Computed values

Calculations on hexagonal W5Mo2N7 [P-6m2] (under uniaxial strain of -2% in the [0001] direction) with PBEsol yield an average volume per atom of 10.0 A^3/atom. Calculations on HfTi2MoN4 [P3m1] (at 4.5 GPa) with PBE yield an average volume per atom of 10.1 A^3/atom. With PBE+U, we obtain for tetragonal LiMg6CrO8 [P4/mmm] a maximum atom-resolved spin moment of 2.900 μ_B. Calculations on trigonal InScAl2N4 [P3m1] (at 9 GPa) with PBE yield a cell parameter a of 3.275 angstrom, a c-axis lattice parameter of 10.56 angstrom, a D_calc of 4.566 g/cm³, a mean nearest-neighbor separation of 1.942 angstrom, a shortest bond length from In to its first coordination sphere of 2.071 angstrom and a maximum distance from In to its first-shell neighbors of 2.152 angstrom. Calculations on tetragonal YSc2AlN4 [I4/mmm] with PBEsol yield a C33 of 438.9 GPa and a C44 of 146.8 GPa. With PBE, we obtain for orthorhombic Ca2CdGeO5 [Pmm2] an E_form of -1.99 eV/atom. With SCAN, we obtain for ZrTiN2 [P-6m2] (-1.5% biaxial strain in the (0001) plane) an average volume per atom of 10.5 A^3/atom. Calculations on orthorhombic SnGeSi2O8 [Pmmm] with LDA yield a directionally averaged hole effective mass (harmonic mean) of 1.413 mₑ. Calculations on triclinic Rb4VO4 [P-1] with PBE+U yield an E_form of -1.96 eV/atom. With PBEsol, we obtain for Ru2NiSi6 [I4/mmm] an average volume per atom of 14.2 A^3/atom. With BLYP, we obtain for Ni2H [R-3m] a density of states within about 0.2 eV of the Fermi energy of 1.146 states/eV per atom, an average electron speed at the Fermi level of 2.146 10⁵ m/s, a degree of spin polarisation around EF of -49.62 % and a maximum atom-resolved spin moment of 0.189 μ_B. Calculations on tetragonal Mg4SeTe3 [P-4m2] (+0.75% equibiaxial strain in (100)) with TPSS yield a strain energy of 0.665 meV per atom and a mean in-plane stress (negative in compression) of 0.451 GPa.